DFT results

compound	system	theory	bond length from Cu to the ligand's O on N [Å]	bond length from Cu to the ligand's carbonyl O [Å]	shortest bond length from Cu to water [Å]	longest bond length from Cu to water [Å]
aqueous [Cu(C2H4NO2)(H2O)3]⁺	square pyramidal, doublet, ligand bound by 1 O on N and 1 carbonyl O, protonated at amide N; ligand, in any protonation state: acetohydroxamate	B3LYP-D4/C-PCM with no outer waters	1.936	1.966	2.023	2.319